Task: estimate the GGA-PBE result for Fe substituting for In in InAl2N2As (I-4m2) (1 in 5) (remark: doubtful: it includes the strain energy of another functional's geometry).
Answer: ΔE_sub 0.55 eV

Task: estimate the WC result for tin on the germanium site (Sn_Ge) in MnGeO3 ilmenite (1 in 8) (remark: doubtful: it includes the strain energy of another functional's geometry).
Answer: ΔE_sub 0.48 eV